Calculations on TaSi5C6 (P3m1) with DFT-HSE06 yield a DOS within ~0.4 eV of EF of 0.126 states/eV per atom. With DFT-HSE06, we obtain for Cd3SnSe4 (Pm-3m) a DOS within ~0.4 eV of EF of 0.113 states/eV per atom.